Calculated properties

ordered Si0.5Ge0.5 [F-43m], primary knock-on silicon atom, 144-atom cell, T = 0 K, struck atom bound to 4 Ge atoms, initial momentum tilted about 3° from [100] and 53° from the direction of a bonding partner, Ge atom 4.2 Å forward along the recoil axis at a lateral offset of 1.8 Å by r2SCAN molecular dynamics → maximum PKA displacement at a recoil energy of 6.91 eV 1.42 Å, maximum PKA displacement at a recoil energy of 9.95 eV 2.86 Å, maximum PKA displacement at a recoil energy of 11.9 eV 3.35 Å, maximum PKA displacement at a recoil energy of 14.3 eV 3.76 Å, maximum PKA displacement at a recoil energy of 17.2 eV 5.60 Å, maximum PKA displacement at a recoil energy of 18.8 eV 6.24 Å
cyclo[CCCHCHCH](ads) → CHCHCHCC(ads) on Mo(111) by r2SCAN+rVV10//rev-vdW-DF2 (remark: not checked against measurements) → reaction energy relative to isolated adsorbed species, without coadsorbate interactions -0.32 eV
ScCu4Sn [F-43m], r2SCAN structure by PBEsol + Boltzmann transport with a constant mean free path (remark: the same calculation in r2SCAN missed its lab check; the lattice has imaginary phonons at 295 K in one or more functionals) → Hall carrier concentration n_H at 295 K (from the magnitude of the mean R_H) 2.44 ×10²² cm⁻³, Hall mobility at 295 K divided by the mean free path in nm 2.14 cm²/Vs
cleavage of the Si–O bond by H2O2 (O–O bond retained) in water for the Si(OH)F2-OSiH3 cluster model of SiO2, 3 extra explicit H2O, [etchant] = 1 M, associative pathway by PBE0-D3(BJ)/SMD//B3LYP-D4 (remark: this method missed its lab check; the change with temperature is unreliable) → per-bond log10 TST rate (rate in s⁻¹) for 1 M etchant at T = 80 °C 0.7
O-deficient, La-doped monoclinic ZrO2 (P21/c), 6.25% of cation sites holding La and 1.56% of O sites empty for charge neutrality, coherent with the (001) plane of the polar phase at +1% biaxial strain, in its own most stable orientation, one SQS supercell (Zr30La2O63) by GGA-PBEsol (remark: not checked against measurements) → shortest pseudocubic lattice parameter 5.127 Å, intermediate pseudocubic lattice parameter 5.265 Å, longest pseudocubic lattice parameter 5.337 Å
GaAs (gallium arsenide) [F-43m], Sb substituting for As at an extrinsic stacking fault (ESF) on (111), in the q = 0 charge state by r2SCAN (VASP) (remark: not checked against measurements; no larger than its uncertainty) → change in the fault energy per 1% of sites (of the As sites, estimated for a dilute random solution) -0.1 mJ/m²
an isolated pair of neutral Br and Sn atoms, lowest electronic state found, spin-unrestricted by scalar-relativistic LDA (remark: unlike r2SCAN's) → net number of unpaired spins at a separation of 0.3 Å 1
alpha-quartz SiO2, Zn-on-Si substitution, charge -2, atom: O with 1 Si at 1.56 Å and 1 Zn at 1.92 Å, 1.9 Å from the defect by r2SCAN ΔSCF (remark: such values missed their lab check) → change in oxygen 1s binding energy from its perfect-crystal value -4.27 eV, O 1s BE shift due to initial-state effects, relative to the perfect lattice -3.77 eV, final-state contribution to the O 1s core-level shift relative to the perfect crystal -0.50 eV
GaP(001)-(2×2), H-covered, neutral Al atom on Ga's site, one H atom per surface dimer, 1.18 nm² supercell by r2SCAN+rVV10 → average bond distance ⟨r⟩ to the surrounding host atoms for Al in the second atomic plane 2.39 Å, mean length of the Al atom's bonds to the host (in the fourth atomic layer) 2.39 Å, average Al–host bond length for Al in the sixth atomic layer 2.36 Å, mean length of the Al atom's bonds to the host (in the eighth atomic layer) 2.37 Å, mean length of the Al atom's bonds to the host (in the tenth atomic layer) 2.36 Å
ligand-exchange equilibrium [TaO(OH)3(H2O)2] + HF ⇌ [TaF(OH)4(H2O)] + H2O in water by PBE0-D3(BJ)/SMD//B3LYP-D4 with 12 explicit outer waters (remark: not checked against measurements, and ωB97M-V/SMD's mean absolute error on binding constants is 1.8 log units) → log10(K_eq) at T = 25 °C 6.1
self-trapped holes (peroxide, charge state +2) in amorphous In-Ga-O (In:Ga = 1:1), on atoms within a few Å of an O site at the top of the valence band, originally bonded to In at 2.00 Å, In at 2.04 Å by HSE06 hybrid DFT (remark: a learned potential made the glass; not checked against measurements, and a related check on crystals missed; a single hole may be bound too weakly; one site in one model; includes a lasting rearrangement of the glass) → trap depth E_c − E_t (+2/+1) 1.25 eV, trap level E_t − E_v (+2/+1) 1.25 eV
hydroxyl-terminated α-Al2O3(0001) (15.3 μ-OH/nm²), band of the umbrella of CH3 bonded to C (2 modes per cell) at the reacting site after the step O-H* + Hf(MeCp)2Me(OMe) → O-Hf(MeCp)2(OMe)* + CH4, lateral cell size 1.4 nm² by GGA-PBEsol (remark: not checked against measurements; the product may have lower forms) → I_IR per cell (E ⊥ surface) 0.0 km/mol
gaseous Cr(CO)5(PF3) by ωB97M-V//PBE0-D3(BJ) → ground-state multiplicity 1
gaseous ZnEt2(AsH3), name: (arsine)diethylzinc by ωB97X-D3(BJ) → zero-point vibrational energy (ZPVE) 4.168 eV
clean Ru(0001) surface, tetrakis(dimethylamido)hafnium adsorbed on a full inhibitor layer of benzotriazole (bound by benzotriazole → C6H5N3*; 1.9 per nm²), less one molecule per cell,, lateral cell area: 1.57 nm² by transition-state theory on rev-vdW-DF2//r2SCAN+rVV10 (remark: not checked against measurements; with estimated vibrations) → Arrhenius E_des for intact molecular desorption at 250 °C 2.05 eV, log10 of the rate coefficient for molecular desorption in s⁻¹ at 150 °C -0.8, log10 of the rate coefficient for molecular desorption in s⁻¹ at 250 °C 3.9, log10 of the rate coefficient for molecular desorption in s⁻¹ at 350 °C 7.0
cleavage of the Si–H bond in the Si(OSiH3)2(SiH3)–H cluster model of native silicon oxide by HF2⁻ in aqueous solution, 3 extra explicit H2O, [etchant] = 1 M, associative pathway by r2SCAN-D4/SMD//B3LYP-D4 (remark: this method missed its lab check) → G_rel of the product complex (25 °C, reference: infinitely separated reactants) -95.8 kJ mol⁻¹
Ir⁺ production from gas-phase IrH⁺ by loss of atomic hydrogen by ωB97M-V//ωB97X-D3(BJ) (remark: not checked against measurements; includes a large, rough spin-orbit shift; a ground state's spin is unsure) → dissociation energy (T = 0 K) 3.08 eV
gas-phase reaction SiMe3(OEt) → SiHMe3 + MeCHO by r2SCAN-D4//PBE0-D3(BJ) (remark: not checked against measurements) → reaction enthalpy change, ΔH_rxn (298 K) 168.1 kJ mol⁻¹
homogeneous gas reaction SiF4 + SiH2 → SiH2FSiF3 (bond insertion) by CCSD(T)//ωB97X-D3(BJ) (remark: the same calculation in ωB97M-V missed its lab check on activation energies) → singlet TS enthalpy relative to isolated reactants (T = 298 K) 26.6 kJ mol⁻¹
interstitial Rh in amorphous TaN, starting positions at the largest voids, after relaxation, mean over sites by PBEsol on r2SCAN geometries (remark: not checked against measurements; a learned potential made the glass) → solution energy with bulk rhodium as the reference state 0.18 eV
amorphous InGaZnO_x (In/Ga/Zn molar ratio 1/1/2), Zn atom (bonded to 4 O at 1.91 to 2.02 Å), pristine structure from quench run 1 by r2SCAN with semicore states (remark: such values missed their lab check; a learned potential made the glass; the sign means little, as η is near 1) → ⁶⁷Zn NQCC (C_Q) -23.3 MHz
gas-phase reaction WO2I → WO2 + I by optB88-vdW//PBE0-D3(BJ) (remark: not checked against measurements) → molar enthalpy of reaction at 298 K 317.5 kJ mol⁻¹
clean NiSi(010) slab (Miller indices referred to the Pnma cell with b shortest), surface Si atom (bonded to 4 Ni and Si, and to Cl of the adsorbate; 0.1 Å above the adsorbate-free surface's top heavy atom) beside reacted ClF3 (split into Cl (on Si) and 3 × F (on Si)), surface concentration Γ = 0.89 nm⁻² by r2SCAN on r2SCAN+rVV10 geometries (remark: the thin slab distorts; the surface is metastable, as it has a lower form; other products may be lower) → Bader charge on Si in the ground state 0.93 e, Bader atomic charge q(Si) in the core-hole final state, hole charge counted 0.15 e
NaCl-type GaN with Er substituting 50% of the cations, zero pressure, one Ga24Er24N48 SQS by HSE06 on r2SCAN+rVV10 geometries (remark: this method missed its lab check; 4f levels left out) → calculated band-gap energy (counting any defect levels) 2.40 eV